Q: What does HSE06 on r2SCAN geometries give for an In atom (bonded to 6 O; 2.93 Å from the defect) at interstitial H (charge -1; as a hydroxyl; nearest metals Zn at 2.7 Å, Ga at 2.7 Å, Ga at 2.9 Å, In at 2.9 Å and Ga at 3.2 Å) in amorphous In-Ga-Zn oxide (In:Ga:Zn = 1:3:2) (remark: such values missed their lab check, which had only other elements; a learned potential made the glass; metals trap two of the electrons, and in HSE06 such forms are almost never as stable as charge +1)?
A: The nuclear quadrupole interaction constant C_Q(¹¹⁵In) is 278 MHz.